First-principles data

GFN1-xTB (tight binding) gives In4PAs3 in P-4m2 a cell volume per atom of 27.7 Å³ per atom.